When orthorhombic Pd₂Mg [Pnma] is calculated with DFT (LDA), the density of states N(E) averaged over approximately EF ± 0.4 eV is 0.349 states/eV per atom.

When a neutral Pt vacancy in Mg3Y3Pt2Cu [P31m] (27-atom cell) is calculated with HSE12, the density of states N(E) averaged over approximately EF ± 0.4 eV is 0.532 states/eV per atom.

When the Ru_V⁰ defect (site 1 of 2) in monoclinic Ir₃Ru₃V₂ [Pm] (supercell of 32 atoms) is calculated with HSE12s, the density of states N(E) averaged over approximately EF ± 0.4 eV is 0.565 states/eV per atom.

When the Be_O defect (site 1 of 3) in γ-trititanium pentoxide (substituted fraction x = 1/20) is calculated with HSEsol, the density of states N(E) averaged over approximately EF ± 0.4 eV is 0.232 states/eV per atom.

When the Sn_Si defect in tetragonal ordered LaFeGe₀.₅Si₀.₅ [P4mm] (substituted fraction x = 1/4) is calculated with r2SCAN+SOC, the density of states N(E) averaged over approximately EF ± 0.4 eV is 0.835 states/eV per atom.

When the Ti_W defect (site 3 of 5) in trigonal W₅V₂C₂N₅ [P3m1] (doped with 20% titanium) is calculated with DFT-HSE06, the density of states N(E) averaged over approximately EF ± 0.4 eV is 0.347 states/eV per atom.

When K substituting for Li in LiO8 [P-1] (1 in 4) is calculated with HSE06+D3(BJ) (remark: doubtful: the average over energy may be far from the value at the Fermi level itself, and can even change the other way), the density of states N(E) averaged over approximately EF ± 0.4 eV is 0.013 states/eV per atom.

When monoclinic Al₄Co₃ [C2/m] is calculated with DFT (LDA), the density of states N(E) averaged over approximately EF ± 0.4 eV is 0.717 states/eV per atom.

We ran DFT-r2SCAN on the Si_Ga defect (site 2 of 3) in orthorhombic Ga₅Ag₂Mg [Pbam] (substituted fraction x = 1/20) and found that its density of states N(E) averaged over approximately EF ± 0.4 eV is 0.297 states/eV per atom.

When the Te_Ta defect (site 2 of 2) in 6R-tantalum(IV) sulfide (substituted fraction x = 1/8) is calculated with rVV10, the density of states N(E) averaged over approximately EF ± 0.4 eV is 0.453 states/eV per atom.

When Bi substituting for Si (6-fold site) in Pt2Si3 [P63/mmc] (2.38% Bi) is calculated with HSE12s, the density of states N(E) averaged over approximately EF ± 0.4 eV is 0.223 states/eV per atom.

We ran DFT-HSE06 on the Co_Ta defect (6-fold site) in hexagonal tantalum mononitride (TaN) [P-62m] (substituted fraction x = 1/18) and found that its density of states N(E) averaged over approximately EF ± 0.4 eV is 0.107 states/eV per atom.

We ran r2SCAN+rVV10 on orthorhombic NiCoAs [Pnma] and found that its density of states N(E) averaged over approximately EF ± 0.4 eV is 0.581 states/eV per atom.

We ran optB88-vdW on monoclinic Sn₂AlZr₅ [C2/c] and found that its density of states N(E) averaged over approximately EF ± 0.4 eV is 0.995 states/eV per atom.

When the S_P defect in tetragonal Pd₅La₂P₂ [P4/mmm] (substituted fraction x = 1/8) is calculated with DFT-r2SCAN, the density of states N(E) averaged over approximately EF ± 0.4 eV is 0.315 states/eV per atom.

When NbW4CrN6 [P-6m2] is calculated with DFT-r2SCAN (remark: not the ground state), the density of states N(E) averaged over approximately EF ± 0.4 eV is 0.448 states/eV per atom, the spin polarization ratio near the Fermi energy is 4.00 % and the highest spin moment of any atom is 3.023 μB.